Calculated properties

formula, symmetry, system, theory, independent-particle refractive index in the long-wavelength limit, zero-frequency birefringence at the independent-particle level, expt.
Rb₃TaO₄, Pnma, "gap: HSE06, wavelength: 420, thickness: 500", "r²SCAN+rVV10 with independent particles and HSE06's gap, at long wavelengths", 1.67, 0.002, -
GaBr₂O₄(ClO₂), P1, "gap: HSE06, wavelength: 589, thickness: 500", "r²SCAN with independent particles and HSE06's gap, at long wavelengths", 1.75, 0.398, -
KAg₂PS₄, I4̄2m, "gap: HSE06, wavelength: 589, thickness: 500", "r²SCAN with independent particles and HSE06's gap, at long wavelengths", 2.30, 0.135, -
NaBr2(ClO2), C2, "gap: HSE06, wavelength: 589, thickness: 500", "r²SCAN with independent particles and HSE06's gap, at long wavelengths", 1.85, 0.853, -
KN₃, C2/m, "gap: HSE06, wavelength: 589, thickness: 500", "r²SCAN with independent particles and HSE06's gap, at long wavelengths", 1.72, 0.759, "KN3 (I4/mcm): size of the birefringence 0.14 (at 589 nm, approximate value)"
K₄HfTe₃Cl₂, Cmcm, "gap: own, wavelength: 589, thickness: 500", "r²SCAN+rVV10 with independent particles and r²SCAN+rVV10's gap, at long wavelengths", 2.60, 0.983, -
K₃P₄F₃, P2/m, "gap: HSE06, wavelength: 589, thickness: 500", "r²SCAN with independent particles and HSE06's gap, at long wavelengths", 2.36, 0.509, -
Rb₄ZnO₃, P6₃/mmc, "gap: HSE06, wavelength: 589, thickness: 500", "r²SCAN with independent particles and HSE06's gap, at long wavelengths", 1.70, 0.077, -